{"formula": "PdTe2", "sg": "P-3m1", "xc": "revTPSS", "density of states within about 0.4 eV of the Fermi level [states/eV per atom]": 0.485}
{"formula": "Hf6Zn5CoN2", "sg": "R-3m", "case": "two widely spaced dopants", "xc": "GGA-PBEsol", "density of states within about 0.4 eV of the Fermi level [states/eV per atom]": 0.553, "interaction energy of the pair (negative for attraction) [eV]": -0.183}
{"formula": "Pd2Cu9Au3", "sg": "I4/mmm", "xc": "r²SCAN", "density of states within about 0.4 eV of the Fermi level [states/eV per atom]": 0.283}
{"formula": "Co4Al13", "sg": "Pnnm", "xc": "r2SCAN+rVV10", "density of states within about 0.4 eV of the Fermi level [states/eV per atom]": 0.291}
{"formula": "L12 NbRu3", "case": "Al-for-Nb substitution, 25% Al-doped", "xc": "r2SCAN+SOC", "density of states within about 0.4 eV of the Fermi level [states/eV per atom]": 1.098}
{"formula": "Sr2AuAl7", "sg": "P4mm", "case": "Ga-for-Al substitution (site 1 of 5), 1/28 substitution", "xc": "DFT-LDA", "density of states within about 0.4 eV of the Fermi level [states/eV per atom]": 0.306}
{"formula": "fluorite-type purple gold", "case": "Nb-for-Au substitution, 1/8 substitution", "xc": "r2SCAN+rVV10", "density of states within about 0.4 eV of the Fermi level [states/eV per atom]": 0.290}
{"formula": "Pd6BBi2", "sg": "Fm-3m", "case": "Ge-for-Bi substitution, 1/8 substitution", "xc": "GGA-PBEsol", "density of states within about 0.4 eV of the Fermi level [states/eV per atom]": 0.639}